Calculated properties

[HSE03] TaNb7AsP7 (space group P2), neutral Nb vacancy (site 5 of 5), 32-atom cell: density of states within about 0.4 eV of the Fermi energy = 0.333 states/eV per atom
[DFT (r2SCAN)] triclinic V2Se3(001) slab (space group P-1), 7.8 Å film (remark: not the ground state): surface energy = 0.44 J/m^2
[DFT (PBEsol)] monoclinic PbCd2Te3 (space group Cm), neutral oxygen interstitial (O_i), 36-atom cell: calculated maximum bandgap in the neighbourhood of the Fermi energy = 0.818 eV, calculated HOMO-LUMO gap = 0.818 eV
[N12] trigonal Sc3Co8Sn (space group P3m1): density of states within about 0.4 eV of the Fermi energy = 1.304 states/eV per atom, spin polarization around the Fermi energy = -37.78 %, largest atomic spin magnetic moment = 0.993 μB
[DFT (PBEsol)] tetragonal TmCo2Ge2(100) slab (space group I4/mmm), 3.9 Å film: electron work function = 4.22 eV
[DFT (PBEsol)] tetragonal Co3Ga(100) slab (space group I4/mmm), 7.2 Å film: electron work function = 4.80 eV
[WC] tetragonal Si3Ge2Sn(100) slab (space group I-4m2), 6.0 Å film, hydrogen-capped (remark: doubtful: it includes the strain energy of another functional's geometry): surface energy γ relative to the bulk crystal and gas-phase H2 = 0.168 J/m^2
[SevenNet-l3i5 (machine-learned potential)] rhombohedral GaAlS3 (space group R32), neutral aluminum-on-gallium antisite (Al_Ga), 40-atom cell, from the pure elements: E_form = -1.39 eV
[DFT (r2SCAN)] rhombohedral HfTi4C5 (space group R-3m), tungsten substitutional on hafnium (W_Hf), 1 in 4: a-axis lattice constant = 3.101 Å, unit cell dimension c = 37.80 Å, mean dopant–neighbour distance over the 6 closest atoms = 2.183 Å, relative change in mean atomic volume = -1.207 %
[DFT (r2SCAN)] Zr3CoNi2Al3, (10-10)-oriented slab, about 12 Å thick (on the ordered crystal's own axes): density of states within about 0.2 eV of the Fermi energy = 0.726 states/eV per atom
[DFT (r2SCAN)] Lu3NiGa2Ge3 (space group P-62m): cell volume per atom = 18.4 Å3/atom
[BEEF-vdW] cubic Pd3Bi2S2 (space group I2_13), tin substitutional on bismuth (Sn_Bi), 1 in 8: density of states within about 0.4 eV of the Fermi energy = 0.288 states/eV per atom